DFT results

Crystal & Symmetry & Case & Theory & ²⁷Al quadrupolar coupling constant [MHz] & Site spin magnetisation (Voronoi-cell integration) [electrons] \\
\hline
wurtzite AlN & P63mc & pair made of Y incorporated on the Al sublattice and a N monovacancy, charge +2, spin 1/2, about Cs symmetry, nucleus: Al with 4 N at 1.86 to 1.91 Å, 2.92 Å from the atom with the most spin, mean of 2 alike & DD-PBE0 on HSE06 geometries & -3.88 & 0.003 \\